First-principles data

With r2SCAN+rVV10, we obtain for Ruddlesden-Popper-type Sr₅Ti₄O₁₃ with hafnium substituting for 1 of the titanium atoms in 2 formula units (zero stress, C2, axes of the ideal RP cell with a ≤ b) (remark: not checked against measurements; functionals disagree on whether it's polar; includes local shifts around the defects) a mean polar off-centring of titanium along the a axis of 0.000 angstrom, an average b-axis polar displacement of titanium atoms of 0.000 angstrom, an average Ti polar off-centering along c of 0.002 angstrom and an ionic polarisation (point-charge model, formal valences) of 0.7 μC/cm2.
With PBEsol, we obtain for a rutile cell of 8 TiO₂ formula units in which 2 Al and 1 Mo occupy Ti sites (most stable of the configurations tested, unstressed C2 structure, axes as in ideal rutile with a ≤ b) (remark: not checked against measurements; functionals give different space groups; undoped rutile TiO2 comes out much too soft; includes local shifts around the defects) a mean polar off-centring of titanium along the a axis of 0.026 angstrom, an average b-axis polar displacement of titanium atoms of 0.026 angstrom and an average Ti polar off-centering along c of 0.000 angstrom.
With PBEsol, we obtain for SrTiO₃ in the perovskite structure with 6 Ba and 6 Zr substituting for Sr and Ti, respectively, per 8 f.u. (one fully relaxed SQS supercell, Cm symmetry, apc ≤ bpc ≤ cpc) (remark: not checked against measurements; omits the quantum motion that keeps real SrTiO3 non-polar; includes local shifts around the defects) a mean polar off-centring of titanium along the a axis of 0.035 angstrom, an average b-axis polar displacement of titanium atoms of 0.035 angstrom and an average Ti polar off-centering along c of 0.163 angstrom.
With LDA, we obtain for BaTiO₃ in the perovskite structure with 1 In and 1 F substituting for Ti and O, respectively, per 8 f.u. (lowest-energy configuration found, zero stress, space group P1, pseudocubic axes with a ≤ b ≤ c) (remark: not checked against measurements; includes local shifts around the defects) a mean polar off-centring of titanium along the a axis of 0.067 angstrom, an average b-axis polar displacement of titanium atoms of 0.097 angstrom and an average Ti polar off-centering along c of 0.056 angstrom.
With LDA, we obtain for a rutile cell of 16 TiO₂ formula units in which 3 Ta and 1 Li occupy Ti sites (most stable ordering identified (Cm), optimized at zero stress, undistorted rutile axes labeled so that a ≤ b) (remark: not checked against measurements; the rutile cell can't hold a distortion that may lower it; functionals disagree on how polar it is; undoped rutile TiO2 comes out much too soft; includes local shifts around the defects) a mean polar off-centring of titanium along the a axis of 0.008 angstrom, an average b-axis polar displacement of titanium atoms of 0.008 angstrom and an average Ti polar off-centering along c of 0.010 angstrom.
Calculations on CaTiO₃ in the perovskite structure with 2 Na and 2 Nb substituting for Ca and Ti, respectively, per 8 f.u. (SQS, no configurational averaging, zero stress, space group: P1, pseudocubic axes: a ≤ b ≤ c) with r2SCAN+rVV10 (remark: not checked against measurements; the perovskite cell's tilts and polarity may come from its cation order; includes local shifts around the defects) yield a mean polar off-centring of titanium along the a axis of 0.004 angstrom, an average b-axis polar displacement of titanium atoms of 0.036 angstrom and an average Ti polar off-centering along c of 0.104 angstrom.
With PBEsol, we obtain for (La, Al) co-doped Ruddlesden-Popper Sr₅Ti₄O₁₃ (1 La on Sr sites and 1 Al on Ti sites per 2 formula units) (lowest-energy configuration located, stress-free cell, space-group symmetry P1, ideal RP axes chosen with a ≤ b) (remark: not checked against measurements; functionals disagree on whether it's polar; includes local shifts around the defects) a mean polar off-centring of titanium along the a axis of 0.001 angstrom, an average b-axis polar displacement of titanium atoms of 0.011 angstrom and an average Ti polar off-centering along c of 0.004 angstrom.
With PBEsol, we obtain for a (101) superlattice of rutile TiO2 and ZrO2 (1 and 3 cation planes in turn, stress-free, space group Pc, the ideal rutile cell's axes) (remark: not checked against measurements; undoped rutile TiO2 comes out much too soft) a mean polar off-centring of titanium along the a axis of 0.160 angstrom, an average b-axis polar displacement of titanium atoms of 0.000 angstrom and an average Ti polar off-centering along c of 0.079 angstrom.
Calculations on Ruddlesden-Popper Sr₄Ti₃O₁₀ with 2 La_Sr + 2 Na_Sr in a supercell of 2 formula units (lowest arrangement found, stress-free, space group Pc, the ideal Ruddlesden-Popper cell's axes a ≤ b) with PBEsol (remark: not checked against measurements; the Ruddlesden-Popper cell can't hold tilts that may lower it; its symmetry isn't settled; includes local shifts around the defects) yield a mean polar off-centring of titanium along the a axis of 0.004 angstrom, an average b-axis polar displacement of titanium atoms of 0.004 angstrom and an average Ti polar off-centering along c of 0.036 angstrom.
Calculations on a rutile cell of 16 TiO₂ formula units in which 1 Gd and 1 Ta occupy Ti sites (most stable ordering identified (Cm), optimized at zero stress, undistorted rutile axes labeled so that a ≤ b) with r2SCAN+rVV10 (remark: not checked against measurements; the rutile cell can't hold a distortion that may lower it; functionals disagree on how polar it is; undoped rutile TiO2 comes out much too soft; includes local shifts around the defects) yield a mean polar off-centring of titanium along the a axis of 0.005 angstrom, an average b-axis polar displacement of titanium atoms of 0.005 angstrom and an average Ti polar off-centering along c of 0.046 angstrom.
Calculations on perovskite CaTiO₃ with 1 Bi and 1 K for Ca per 8 formula units (lowest-energy configuration found, zero stress, space group Pm, pseudocubic axes with a ≤ b ≤ c) with LDA (remark: not checked against measurements; the perovskite cell's tilts and polarity may come from its cation order; functionals give different space groups; includes local shifts around the defects) yield a mean polar off-centring of titanium along the a axis of 0.000 angstrom, an average b-axis polar displacement of titanium atoms of 0.057 angstrom and an average Ti polar off-centering along c of 0.154 angstrom.
With r2SCAN+rVV10, we obtain for BaTiO₃ in the perovskite structure with 1 Na and 1 Nb substituting for Ba and Ti, respectively, per 8 f.u. (single quasirandom supercell, fully relaxed at zero pressure, R3m phase, pseudocubic lattice parameters a ≤ b ≤ c) (remark: not checked against measurements; includes local shifts around the defects) a mean polar off-centring of titanium along the a axis of 0.100 angstrom, an average b-axis polar displacement of titanium atoms of 0.100 angstrom and an average Ti polar off-centering along c of 0.100 angstrom.
With r2SCAN+rVV10, we obtain for perovskite BaTiO3 with 1 La for Ba and 1 N for O in 8 formula units (lowest arrangement found, stress-free, space group Cm, pseudocubic axes a ≤ b ≤ c) (remark: not checked against measurements; includes local shifts around the defects) a mean polar off-centring of titanium along the a axis of 0.062 angstrom, an average b-axis polar displacement of titanium atoms of 0.062 angstrom and an average Ti polar off-centering along c of 0.135 angstrom.
Calculations on a BaTiO₃/CaTiO₃ superlattice (perovskite structure, (110) orientation) (1 and 1 cation planes in turn, stress-free, space group Amm2, pseudocubic axes a ≤ b) with r2SCAN+rVV10 (remark: not checked against measurements; functionals give different forms of the perovskite cell) yield a mean polar off-centring of titanium along the a axis of 0.000 angstrom, an average b-axis polar displacement of titanium atoms of 0.317 angstrom and an average Ti polar off-centering along c of 0.000 angstrom.
Calculations on CaTiO₃ in the perovskite structure with 2 Bi and 2 Sc substituting for Ca and Ti, respectively, per 8 f.u. (SQS, no configurational averaging, zero stress, space group: P1, pseudocubic axes: a ≤ b ≤ c) with LDA (remark: not checked against measurements; the perovskite cell's tilts and polarity may come from its cation order; includes local shifts around the defects) yield a mean polar off-centring of titanium along the a axis of 0.036 angstrom, an average b-axis polar displacement of titanium atoms of 0.010 angstrom and an average Ti polar off-centering along c of 0.016 angstrom.
With r2SCAN+rVV10, we obtain for yttrium- and molybdenum-doped TiO₂ anatase (2 Y and 1 Mo in place of titanium in 16 formula units) (stress-free P1 structure, lowest-energy arrangement identified, parent anatase axes, a ≤ b) (remark: not checked against measurements; includes local shifts around the defects) a mean polar off-centring of titanium along the a axis of 0.023 angstrom, an average b-axis polar displacement of titanium atoms of 0.013 angstrom and an average Ti polar off-centering along c of 0.002 angstrom.